At the transition-state theory on r²SCAN+rVV10 level, the etch step (*Ge)2(*GeH)GeH + HF(g) → (*Ge)2GeHF + *GeH2 (HF breaking the Ge-Ge dimer bond) on H/Ge(100)-(2×1) with H-Ge-Ge-H dimers (1.28 nm² supercell) (remark: this method missed its lab check on barriers) shows a common logarithm of the rate coefficient in s⁻¹ for crossing the barrier from the adsorbed state at 25 °C of -11.3 and a common logarithm of the rate coefficient in s⁻¹ for crossing the barrier from the adsorbed state at 250 °C of -1.2.
At the transition-state theory on r²SCAN+rVV10 level, the reaction N2H4 → NHNH2* + H* (dissociative adsorption) on clean Ta(110) (surface cell area 1.23 nm²) (remark: this method missed its lab check on barriers) shows a log10 of the rate coefficient in s⁻¹ for crossing the barrier out of the adsorbed state at 100 °C of 11.0, a log10 of the rate coefficient in s⁻¹ for crossing the barrier out of the adsorbed state at 200 °C of 11.2, a log10 of the rate coefficient in s⁻¹ for crossing the barrier out of the adsorbed state at 300 °C of 11.4 and a log10 of the rate coefficient in s⁻¹ for crossing the barrier out of the adsorbed state at 400 °C of 11.6.
At the transition-state theory on HSE06-D3(BJ)//r²SCAN+rVV10 with a CCSD(T) cluster correction level, the reaction N-SiH(NH2)2* + NH3 → N-Si(NH2)3* + H2 (co-reactant's ligand exchange; following N-H* + SiH2Cl2 → N-SiH2Cl* + HCl and then N-SiH2Cl* + NH3 → N-SiH2(NH2)* + HCl and then N-SiH2(NH2)* + NH3 → N-SiH(NH2)2* + H2; the grafted Si is bonded to one NH of the surface) on (0001) surface of β-Si$_{3}$N$_{4}$ covered with NH$_{2}$ (6.0 nm⁻²) and NH (6.0 nm⁻²) (1.50 nm² surface cell) (remark: r2SCAN+rVV10 missed its lab check on barriers; a higher saddle may lie on the way) shows a common logarithm of the rate coefficient in s⁻¹ for reaction from the adsorbed state at T = 300 °C of -4.1 and a common logarithm of the rate coefficient in s⁻¹ for reaction from the adsorbed state at T = 400 °C of -1.8.
According to transition-state theory on HSE06-D3(BJ)//r²SCAN+rVV10, the reaction SiH2(NHtBu)2 → SiH2(NHtBu)* + NHtBu* (dissociative adsorption) on bare α-Al2O3(0001) (1.37 nm² surface cell) (remark: r2SCAN+rVV10 missed its lab check on barriers) has a common logarithm of the rate coefficient in s⁻¹ for reaction from the adsorbed state at T = 100 °C of 3.9, a common logarithm of the rate coefficient in s⁻¹ for reaction from the adsorbed state at T = 200 °C of 5.9, a common logarithm of the rate coefficient in s⁻¹ for reaction from the adsorbed state at T = 300 °C of 7.2 and a common logarithm of the rate coefficient in s⁻¹ for reaction from the adsorbed state at T = 400 °C of 8.1.
According to transition-state theory on rev-vdW-DF2//r²SCAN+rVV10, the reaction O-BBr2* + H2O → O-BBr(OH)* + HBr (co-reactant's ligand exchange; following O-H* + BBr3 → O-BBr2* + HBr; the grafted B is bonded to one O of the surface) on hydroxylated α-cristobalite SiO$_{2}$(101) (single silanols, 4.9 OH/nm²) (1.63 nm² surface cell) (remark: r2SCAN+rVV10 missed its lab check on barriers; the products lie above the transition state) has a common logarithm of the rate coefficient in s⁻¹ for reaction from the adsorbed state at T = 100 °C of 8.6, a common logarithm of the rate coefficient in s⁻¹ for reaction from the adsorbed state at T = 200 °C of 9.4, a common logarithm of the rate coefficient in s⁻¹ for reaction from the adsorbed state at T = 300 °C of 10.0 and a common logarithm of the rate coefficient in s⁻¹ for reaction from the adsorbed state at T = 400 °C of 10.4.
According to transition-state theory on HSE06-D3(BJ)//r²SCAN+rVV10, the reaction ZnEt* → Zn* + Et* (further dissociation; following ZnEt2 → ZnEt* + Et*; the grafted Zn is bonded to two O of the surface) on bare anatase TiO2(101) (1.16 nm² cell) (remark: not checked against measurements; a lower path may exist) has a common logarithm of the reaction rate constant over the barrier (s⁻¹) at T = 100 °C of -4.7, a common logarithm of the reaction rate constant over the barrier (s⁻¹) at T = 200 °C of -1.1, a common logarithm of the reaction rate constant over the barrier (s⁻¹) at T = 300 °C of 1.2 and a common logarithm of the reaction rate constant over the barrier (s⁻¹) at T = 400 °C of 2.8.
According to transition-state theory on RPBE//r²SCAN+rVV10, the reaction PHC(CH3)3* → PH* + H* + CH2C(CH3)2(g) (β-hydride elimination; the group's β H atom goes to a surface As atom that is three or more bonds from its site) at two bonded surface atoms (Ga-PHC(CH3)3 and As-H) on otherwise clean GaAs(110) (1.35 nm² cell) (remark: not checked against measurements; a higher saddle may lie on the way; this method's largest rise lies between other states) has a common logarithm of the reaction rate constant over the barrier (s⁻¹) at T = 400 °C of -2.8, a common logarithm of the reaction rate constant over the barrier (s⁻¹) at T = 550 °C of 0.2 and a common logarithm of the reaction rate constant over the barrier (s⁻¹) at T = 700 °C of 2.3.
According to transition-state theory on r²SCAN+rVV10, the etch step (*Si)SiF3 → *SiF + SiF2(g) (SiF2 leaving; once the site has reacted with 2 HF) on hydrogen-terminated silicon (110) with one Si-H bond per top-layer atom (1.25 nm² supercell) (remark: this method missed its lab check on barriers; a lower path may exist) has a decadic logarithm of the rate coefficient in s⁻¹ for passage over the barrier at 25 °C of -17.2, a decadic logarithm of the rate coefficient in s⁻¹ for passage over the barrier at 250 °C of -4.0 and a decadic logarithm of the rate coefficient in s⁻¹ for passage over the barrier at 600 °C of 3.1.
According to transition-state theory on HSE06-D3(BJ)//r²SCAN+rVV10, the reaction PH3(g) → PH2* + H* (dissociative adsorption; PH2 goes to the Al atom and H to the N atom) at two top atoms that face each other across a trough (bare Al and bare N) on clean (10-10) surface of AlN (1.23 nm² surface cell) (remark: r2SCAN+rVV10 missed its lab check on barriers) has a common logarithm of the rate coefficient in s⁻¹ for reaction from the adsorbed state at T = 1100 °C of 12.4, a common logarithm of the rate coefficient in s⁻¹ for reaction from the adsorbed state at T = 1350 °C of 12.5 and a common logarithm of the rate coefficient in s⁻¹ for reaction from the adsorbed state at T = 1600 °C of 12.6.
According to transition-state theory on HSE06-D3(BJ)//r²SCAN+rVV10, the etch step *AsH2 + *AsH → *As + AsH3(g) (AsH3 forming from AsH2 and a neighbouring AsH; once the site has reacted with 3 HBr) on clean InAs(110) surface (surface unit cell of 1.57 nm²) (remark: not checked against measurements; a higher saddle may lie on the way; the initial surface may have a lower form) has a log10(k [s⁻¹]) of the activated step at 25 °C of -10.6, a log10(k [s⁻¹]) of the activated step at 250 °C of -0.2 and a log10(k [s⁻¹]) of the activated step at 600 °C of 5.4.
At the transition-state theory on RPBE//r²SCAN+rVV10 level, the reaction O-H* + O-Ga(OH)2* → (O)2Ga(OH)* + H2O (condensation; following O-H* + GaMe3 → O-GaMe2* + CH4 and then O-GaMe2* + H2O → O-GaMe(OH)* + CH4 and then O-GaMe(OH)* + H2O → O-Ga(OH)2* + CH4; the grafted Ga is bonded to one O and one OH of the surface) on hydroxylated monoclinic HfO2(-111), with 2.3 terminal OH and 2.3 bridging OH per nm² (1.31 nm² cell) (remark: not checked against measurements; the products lie above the transition state) shows a common logarithm of the reaction rate constant over the barrier (s⁻¹) at T = 100 °C of -4.5, a common logarithm of the reaction rate constant over the barrier (s⁻¹) at T = 200 °C of -1.0, a common logarithm of the reaction rate constant over the barrier (s⁻¹) at T = 300 °C of 1.4 and a common logarithm of the reaction rate constant over the barrier (s⁻¹) at T = 400 °C of 3.0.
According to transition-state theory on r²SCAN+rVV10, the reaction PH3(g) → PH2* + H* (dissociative adsorption) at two neighbouring top atoms (bare Si and bare Si) on otherwise H-covered 4H-SiC(0001) (0.98 nm² cell) (remark: this method missed its lab check on barriers; a spin crossing wasn't calculated) has a log10 of the rate coefficient in s⁻¹ for crossing the barrier out of the adsorbed state at 1600 °C of 12.7.
According to transition-state theory on r²SCAN+rVV10, the ligand transfer Cl* + Hacnac → acnac* + HCl (acnac = 4-iminopent-2-en-2-olate), which hands acnac to a top Mg atom (originally bonded to 5 Cl) on MgCl$_{2}$(10-14) slab (surface unit cell of 1.56 nm²) (remark: this method missed its lab check on barriers; the products lie above the transition state) has a log10 of the unimolecular rate constant in s⁻¹ at 150 °C, adsorbed state to transition state of -5.9, a log10 of the unimolecular rate constant in s⁻¹ at 250 °C, adsorbed state to transition state of -2.2 and a log10 of the unimolecular rate constant in s⁻¹ at 350 °C, adsorbed state to transition state of 0.3.
According to transition-state theory on r²SCAN+rVV10, the ligand transfer F* + TiBr4 → Br* + TiFBr3, which hands Br to a top Zn atom (originally bonded to 4 F and 1 O) on F-terminated wurtzite ZnO(10-10) with 11.9 F/nm² (surface unit cell of 1.34 nm²) (remark: this method missed its lab check on barriers; a higher saddle may lie on the way; a ligand has nearly transferred in the adsorbed state; a lower path may exist; the barrier may be largely the molecule's release from another site; the surface is metastable, as it has a lower form) has a log10 of the unimolecular rate constant in s⁻¹ at 150 °C, adsorbed state to transition state of 1.9, a log10 of the unimolecular rate constant in s⁻¹ at 250 °C, adsorbed state to transition state of 4.2 and a log10 of the unimolecular rate constant in s⁻¹ at 350 °C, adsorbed state to transition state of 5.7.
At the transition-state theory on r²SCAN+rVV10 level, the reaction Cl* + H* → HCl(g) (recombinative desorption) at two bonded surface atoms (Ga-Cl and Sb-H) on GaSb (110) surface, otherwise clean (surface cell area 1.58 nm²) (remark: this method missed its lab check on barriers) shows a common logarithm of the reaction rate constant over the barrier (s⁻¹) at T = 400 °C of 4.1, a common logarithm of the reaction rate constant over the barrier (s⁻¹) at T = 550 °C of 5.7 and a common logarithm of the reaction rate constant over the barrier (s⁻¹) at T = 700 °C of 6.9.
According to transition-state theory on r²SCAN+rVV10, the etch step (*Ge)(*Si)(*SiH)Ge(OH) + H2O(g) + H2O(g) → (*Si)(*SiH)Ge(OH)2 + *GeH + H2O(g) (H2O breaking the Ge-Ge back bond, with a second H2O as the proton's relay) on Si0.5Ge0.5(100)-(2×1), with one H on each dimer atom (at the Ge that starts bonded to O at 1.81, Si at 2.40, Si at 2.47 and Ge at 2.45 Å, whose 2.45 Å bond breaks, 1.22 nm² cell) (remark: this method missed its lab check on barriers; one random arrangement of the alloy) has a common logarithm of the rate coefficient in s⁻¹ for crossing the barrier from the adsorbed state at 25 °C of -20.3, a common logarithm of the rate coefficient in s⁻¹ for crossing the barrier from the adsorbed state at 250 °C of -6.9 and a common logarithm of the rate coefficient in s⁻¹ for crossing the barrier from the adsorbed state at 600 °C of 0.3.